compound & system & theory & remark & initial-state Zn 1s core-level binding energy shift relative to the Zn average in the defect-free film [eV] & initial-state chemical shift of the Zn 1s XPS binding energy from the same atom's defect-free value [eV] \\
\hline
low-density amorphous InGaZnO$_{4}$ (4.75 g/cm³) & Zn atom (bonded to 4 O; to 5 O without the defect; 2.50 Å from the defect) at an O vacancy (charge 0; the missing O was bonded to 1 In, 2 Ga and 1 Zn; nearest metals Ga at 1.6 Å, In at 2.1 Å, Ga at 2.2 Å, Zn at 2.5 Å and Ga at 2.9 Å) & DFT (r2SCAN) & not checked against measurements; a learned potential made the glass; with the core hole its sign may differ & 0.52 & 0.23 \\